Relaxed structures from a DFT study of an α-In2Se3-type monolayer of Ga2S2Se (S-Ga-Se-Ga-S from the bottom)

They can include metastable forms, forms that only their symmetry keeps from distorting, and reference structures, such as a clean host or a free molecule. Many lattices were held, and may come from another functional.

A free-standing sheet (2 Ga, 2 S and 1 Se atoms), relaxed in r2SCAN+rVV10:
5
Lattice="3.154 -1.821 0 3.154 1.821 0 0 0 21" pbc="T T F"
S 5.046 0 7.609
Ga 0.841 0 8.702
Se 2.944 0 10.5
Ga 5.046 0 12.298
S 0.841 0 13.391

A free-standing sheet (2 Ga, 2 S and 1 Se atoms), relaxed in r2SCAN+rVV10:
5
Lattice="3.154 -1.821 0 3.154 1.821 0 0 0 21" pbc="T T F"
S 0.05 0.003 7.458
Ga 2.155 0.003 8.483
Se 2.092 -0.001 10.798
Ga 4.158 -0.003 12.438
S 6.264 -0.002 13.555

A free-standing sheet (2 Ga, 2 S and 1 Se atoms), relaxed in r2SCAN+rVV10:
5
Lattice="3.154 -1.821 0 3.154 1.821 0 0 0 21" pbc="T T F"
S 6.28 0 7.411
Ga 2.074 0 8.436
Se 2.109 0 10.752
Ga 4.232 0 12.392
S 0.024 0 13.508

A free-standing sheet (2 Ga, 2 S and 1 Se atoms), relaxed in r2SCAN+rVV10:
5
Lattice="3.154 -1.821 0 3.154 1.821 0 0 0 21" pbc="T T F"
S 2.523 0 7.454
Ga 4.626 0 8.477
Se 4.626 0 10.792
Ga 2.523 0 12.432
S 0.421 0 13.546

A free-standing sheet (2 Ga, 2 S and 1 Se atoms), relaxed in r2SCAN+rVV10 with the lattice free:
5
Lattice="3.1017 -1.7908 0 3.1017 1.7908 0 0 0 21" pbc="T T F"
S 4.963 0 7.579
Ga 0.827 0 8.696
Se 2.895 0 10.5
Ga 4.963 0 12.304
S 0.827 0 13.421

A free-standing sheet (2 Ga, 2 S and 1 Se atoms), relaxed in r2SCAN+rVV10 with the lattice free:
5
Lattice="3.1542 -1.8211 0 3.1288 1.777 0 0 0 21" pbc="T T F"
S 5.153 -0.013 7.54
Ga 0.952 -0.051 8.636
Se 2.551 0.2 10.5
Ga 5.123 -0.112 12.364
S 0.882 -0.126 13.46

A free-standing sheet (2 Ga, 2 S and 1 Se atoms), relaxed in r2SCAN+rVV10 with the lattice free:
5
Lattice="3.1585 -1.8236 0 3.1744 1.8511 0 0 0 21" pbc="T T F"
S 2.461 -1.196 7.4
Ga 1.381 0.651 8.43
Se 2.407 0.33 10.5
Ga 4.774 -0.766 12.57
S 3.755 1.045 13.6

A free-standing sheet (2 Ga, 2 S and 1 Se atoms), relaxed in r2SCAN+rVV10 with the lattice free:
5
Lattice="3.1568 -1.8198 0 3.1568 1.8198 0 0 0 21" pbc="T T F"
S 6.286 0 7.411
Ga 2.075 0 8.437
Se 2.11 0 10.752
Ga 4.236 0 12.392
S 0.025 0 13.508

A free-standing sheet (2 Ga, 2 S and 1 Se atoms), relaxed in r2SCAN+rVV10 with the lattice free:
5
Lattice="3.1566 -1.8225 0 3.1566 1.8225 0 0 0 21" pbc="T T F"
S 2.525 0 7.455
Ga 4.63 0 8.477
Se 4.63 0 10.792
Ga 2.525 0 12.432
S 0.421 0 13.545

A free-standing sheet (2 Ga, 2 S and 1 Se atoms), relaxed in r2SCAN+rVV10:
5
Lattice="3.154 -1.821 0 3.154 1.821 0 0 0 21" pbc="T T F"
S 2.46 -1.189 7.39
Ga 1.374 0.642 8.431
Se 2.397 0.316 10.5
Ga 4.757 -0.783 12.569
S 3.732 1.014 13.61

A free-standing sheet (2 Ga, 2 S and 1 Se atoms), relaxed in r2SCAN+rVV10 while held at one point of the path of reversal:
5
Lattice="3.154 -1.821 0 3.154 1.821 0 0 0 21" pbc="T T F"
S 2.46 -1.19 7.395
Ga 1.374 0.641 8.436
Se 2.398 0.319 10.505
Ga 4.756 -0.783 12.575
S 3.731 1.013 13.615

A free-standing sheet (2 Ga, 2 S and 1 Se atoms), relaxed in r2SCAN:
5
Lattice="3.1672 -1.8286 0 3.1672 1.8286 0 0 0 21" pbc="T T F"
S 5.067 0 7.61
Ga 0.845 0 8.698
Se 2.956 0 10.5
Ga 5.067 0 12.302
S 0.845 0 13.39

A free-standing sheet (2 Ga, 2 S and 1 Se atoms), relaxed in r2SCAN:
5
Lattice="3.1672 -1.8286 0 3.1672 1.8286 0 0 0 21" pbc="T T F"
S 6.334 0 7.414
Ga 2.111 0 8.434
Se 2.111 0 10.753
Ga 4.224 0 12.394
S 0.001 0 13.506

A free-standing sheet (2 Ga, 2 S and 1 Se atoms), relaxed in r2SCAN:
5
Lattice="3.1672 -1.8286 0 3.1672 1.8286 0 0 0 21" pbc="T T F"
S 2.534 0 7.457
Ga 4.645 0 8.474
Se 4.645 0 10.793
Ga 2.534 0 12.434
S 0.422 0 13.544

A free-standing sheet (2 Ga, 2 S and 1 Se atoms), relaxed in r2SCAN with the lattice free:
5
Lattice="3.1128 -1.7972 0 3.1128 1.7972 0 0 0 21" pbc="T T F"
S 4.98 0 7.579
Ga 0.83 0 8.691
Se 2.905 0 10.5
Ga 4.98 0 12.309
S 0.83 0 13.421

A free-standing sheet (2 Ga, 2 S and 1 Se atoms), relaxed in r2SCAN with the lattice free:
5
Lattice="3.1749 -1.8331 0 3.19 1.8591 0 0 0 21" pbc="T T F"
S 2.489 -1.186 7.395
Ga 1.402 0.669 8.417
Se 2.402 0.34 10.5
Ga 4.792 -0.791 12.583
S 3.768 1.028 13.605

A free-standing sheet (2 Ga, 2 S and 1 Se atoms), relaxed in r2SCAN with the lattice free:
5
Lattice="3.1697 -1.8271 0 3.1697 1.8271 0 0 0 21" pbc="T T F"
S 6.312 0 7.414
Ga 2.084 0 8.434
Se 2.118 0 10.753
Ga 4.254 0 12.394
S 0.024 0 13.506

A free-standing sheet (2 Ga, 2 S and 1 Se atoms), relaxed in r2SCAN with the lattice free:
5
Lattice="3.1695 -1.8299 0 3.1695 1.8299 0 0 0 21" pbc="T T F"
S 2.536 0 7.458
Ga 4.649 0 8.474
Se 4.649 0 10.793
Ga 2.536 0 12.434
S 0.423 0 13.543

A free-standing sheet (2 Ga, 2 S and 1 Se atoms), relaxed in r2SCAN:
5
Lattice="3.1672 -1.8286 0 3.1672 1.8286 0 0 0 21" pbc="T T F"
S 2.502 -1.153 7.381
Ga 1.41 0.689 8.414
Se 2.387 0.328 10.5
Ga 4.754 -0.834 12.586
S 3.728 0.97 13.619

A free-standing sheet (2 Ga, 2 S and 1 Se atoms), relaxed in r2SCAN while held at one point of the path of reversal:
5
Lattice="3.1672 -1.8286 0 3.1672 1.8286 0 0 0 21" pbc="T T F"
S 2.492 -1.187 7.388
Ga 1.399 0.645 8.423
Se 2.423 0.39 10.505
Ga 4.744 -0.828 12.588
S 3.722 0.981 13.621

A free-standing sheet (2 Ga, 2 S and 1 Se atoms), relaxed in PBEsol with the lattice free:
5
Lattice="3.1482 -1.8176 0 3.1482 1.8176 0 0 0 21" pbc="T T F"
S 0 0 7.467
Ga 2.099 0 8.504
Se 2.099 0 10.83
Ga 4.198 0 12.452
S 0 0 13.576

A free-standing sheet (2 Ga, 2 S and 1 Se atoms), relaxed in PBEsol:
5
Lattice="3.1482 -1.8176 0 3.1482 1.8176 0 0 0 21" pbc="T T F"
S 5.037 0 7.613
Ga 0.84 0 8.714
Se 2.938 0 10.5
Ga 5.037 0 12.286
S 0.84 0 13.387

A free-standing sheet (2 Ga, 2 S and 1 Se atoms), relaxed in PBEsol:
5
Lattice="3.1482 -1.8176 0 3.1482 1.8176 0 0 0 21" pbc="T T F"
S 0 0 7.401
Ga 2.098 0 8.438
Se 2.099 0 10.764
Ga 4.198 0 12.386
S 0 0 13.511

A free-standing sheet (2 Ga, 2 S and 1 Se atoms), relaxed in PBEsol:
5
Lattice="3.1482 -1.8176 0 3.1482 1.8176 0 0 0 21" pbc="T T F"
S 2.519 0 7.448
Ga 4.617 0 8.483
Se 4.617 0 10.808
Ga 2.519 0 12.43
S 0.42 0 13.552

A free-standing sheet (2 Ga, 2 S and 1 Se atoms), relaxed in PBEsol with the lattice free:
5
Lattice="3.0843 -1.7807 0 3.0843 1.7807 0 0 0 21" pbc="T T F"
S 4.935 0 7.55
Ga 0.822 0 8.678
Se 2.879 0 10.5
Ga 4.935 0 12.322
S 0.822 0 13.45

A free-standing sheet (2 Ga, 2 S and 1 Se atoms), relaxed in PBEsol with the lattice free:
5
Lattice="3.1473 -1.8171 0 3.1166 1.7639 0 0 0 21" pbc="T T F"
S 5.1 -0.065 7.551
Ga 0.914 -0.095 8.661
Se 2.577 0.175 10.5
Ga 5.126 -0.067 12.339
S 0.899 -0.073 13.449

A free-standing sheet (2 Ga, 2 S and 1 Se atoms), relaxed in PBEsol with the lattice free:
5
Lattice="3.1336 -1.8092 0 3.1571 1.8498 0 0 0 21" pbc="T T F"
S 2.345 -1.307 7.435
Ga 1.276 0.524 8.485
Se 2.466 0.29 10.5
Ga 4.802 -0.605 12.515
S 3.789 1.194 13.565

A free-standing sheet (2 Ga, 2 S and 1 Se atoms), relaxed in PBEsol with the lattice free:
5
Lattice="3.142 -1.7907 0 3.142 1.7907 0 0 0 21" pbc="T T F"
S 5.264 0 7.534
Ga 1.046 0 8.621
Se 2.504 0 10.544
Ga 5.056 0 12.34
S 0.794 0 13.461

A free-standing sheet (2 Ga, 2 S and 1 Se atoms), relaxed in PBEsol with the lattice free:
5
Lattice="3.1516 -1.8196 0 3.1516 1.8196 0 0 0 21" pbc="T T F"
S 2.521 0 7.45
Ga 4.622 0 8.483
Se 4.622 0 10.808
Ga 2.521 0 12.43
S 0.42 0 13.55

A free-standing sheet (2 Ga, 2 S and 1 Se atoms), relaxed in PBEsol:
5
Lattice="3.1482 -1.8176 0 3.1482 1.8176 0 0 0 21" pbc="T T F"
S 5.166 0.037 7.562
Ga 0.954 -0.022 8.655
Se 2.586 0.203 10.5
Ga 5.114 -0.088 12.345
S 0.872 -0.13 13.438

A free-standing sheet (2 Ga, 2 S and 1 Se atoms), relaxed in PBEsol:
5
Lattice="3.1482 -1.8176 0 3.1482 1.8176 0 0 0 21" pbc="T T F"
S 2.35 -1.323 7.433
Ga 1.264 0.495 8.49
Se 2.467 0.272 10.5
Ga 4.821 -0.615 12.51
S 3.79 1.171 13.567

A free-standing sheet (2 Ga, 2 S and 1 Se atoms), relaxed in PBEsol while held at one point of the path of reversal:
5
Lattice="3.1482 -1.8176 0 3.1482 1.8176 0 0 0 21" pbc="T T F"
S 5.166 0.036 7.567
Ga 0.954 -0.025 8.661
Se 2.588 0.207 10.504
Ga 5.113 -0.088 12.35
S 0.871 -0.13 13.443

A free-standing sheet (2 Ga, 2 S and 1 Se atoms), relaxed in LDA with the lattice free:
5
Lattice="3.1205 -1.8016 0 3.1205 1.8016 0 0 0 21" pbc="T T F"
S 0 0 7.488
Ga 2.08 0 8.518
Se 2.08 0 10.828
Ga 4.161 0 12.438
S 0 0 13.557

A free-standing sheet (2 Ga, 2 S and 1 Se atoms), relaxed in LDA:
5
Lattice="3.1205 -1.8016 0 3.1205 1.8016 0 0 0 21" pbc="T T F"
S 4.993 0 7.63
Ga 0.832 0 8.725
Se 2.913 0 10.5
Ga 4.993 0 12.275
S 0.832 0 13.37

A free-standing sheet (2 Ga, 2 S and 1 Se atoms), relaxed in LDA:
5
Lattice="3.1205 -1.8016 0 3.1205 1.8016 0 0 0 21" pbc="T T F"
S 3.121 1.801 7.472
Ga 2.081 -0.001 8.501
Se 2.08 0 10.811
Ga 4.16 0.001 12.421
S 3.12 -1.8 13.541

A free-standing sheet (2 Ga, 2 S and 1 Se atoms), relaxed in LDA:
5
Lattice="3.1205 -1.8016 0 3.1205 1.8016 0 0 0 21" pbc="T T F"
S 5.289 0 7.557
Ga 1.106 0 8.615
Se 2.466 0 10.567
Ga 4.964 0 12.326
S 0.737 0 13.435

A free-standing sheet (2 Ga, 2 S and 1 Se atoms), relaxed in LDA:
5
Lattice="3.1205 -1.8016 0 3.1205 1.8016 0 0 0 21" pbc="T T F"
S 2.496 0 7.469
Ga 4.577 0 8.496
Se 4.577 0 10.804
Ga 2.496 0 12.415
S 0.416 0 13.532

A free-standing sheet (2 Ga, 2 S and 1 Se atoms), relaxed in LDA with the lattice free:
5
Lattice="3.0553 -1.764 0 3.0553 1.764 0 0 0 21" pbc="T T F"
S 4.888 0 7.56
Ga 0.815 0 8.684
Se 2.852 0 10.5
Ga 4.888 0 12.316
S 0.815 0 13.44

A free-standing sheet (2 Ga, 2 S and 1 Se atoms), relaxed in LDA with the lattice free:
5
Lattice="3.122 -1.8025 0 3.0907 1.7483 0 0 0 21" pbc="T T F"
S 5.052 -0.072 7.574
Ga 0.902 -0.099 8.678
Se 2.562 0.169 10.5
Ga 5.086 -0.061 12.322
S 0.894 -0.064 13.426

A free-standing sheet (2 Ga, 2 S and 1 Se atoms), relaxed in LDA with the lattice free:
5
Lattice="3.1147 -1.7744 0 3.1147 1.7744 0 0 0 21" pbc="T T F"
S 5.181 0 7.564
Ga 1.002 0 8.648
Se 2.501 0 10.533
Ga 5.037 0 12.321
S 0.814 0 13.435

A free-standing sheet (2 Ga, 2 S and 1 Se atoms), relaxed in LDA with the lattice free:
5
Lattice="3.1239 -1.8036 0 3.1239 1.8036 0 0 0 21" pbc="T T F"
S 2.499 0 7.471
Ga 4.582 0 8.496
Se 4.582 0 10.805
Ga 2.499 0 12.415
S 0.417 0 13.53

A free-standing sheet (2 Ga, 2 S and 1 Se atoms), relaxed in LDA:
5
Lattice="3.1205 -1.8016 0 3.1205 1.8016 0 0 0 21" pbc="T T F"
S 5.109 0.024 7.587
Ga 0.937 -0.033 8.674
Se 2.572 0.196 10.5
Ga 5.074 -0.075 12.326
S 0.87 -0.113 13.413

A free-standing sheet (2 Ga, 2 S and 1 Se atoms), relaxed in LDA while held at one point of the path of reversal:
5
Lattice="3.1205 -1.8016 0 3.1205 1.8016 0 0 0 21" pbc="T T F"
S 5.109 0.023 7.591
Ga 0.937 -0.036 8.68
Se 2.573 0.199 10.505
Ga 5.074 -0.074 12.331
S 0.87 -0.113 13.418

A free-standing sheet (4 Ga, 4 S and 2 Se atoms), loosely relaxed in r2SCAN+rVV10:
10
Lattice="3.154 -1.821 0 6.3081 3.642 0 0 0 21" pbc="T T F"
S 9.327 1.876 7.182
Ga 2.056 0.209 7.452
S 6.293 0.267 7.75
Ga 6.277 0.21 9.946
Se 5.404 2.343 10.733
Se 2.039 0.158 10.782
Ga 2.122 0.312 13.067
Ga 5.285 2.152 13.08
S 3.172 -1.51 14.133
S 6.331 0.321 14.071

A free-standing sheet (2 Ga, 2 S and 1 Se atoms), loosely relaxed in r2SCAN+rVV10:
5
Lattice="3.154 -1.821 0 3.154 1.821 0 0 0 21" pbc="T T F"
S 2.344 -0.03 7.453
Ga 4.428 -0.032 8.482
Se 5.266 0.003 10.669
Ga 2.233 0.024 12.453
S 0.209 0.029 13.556
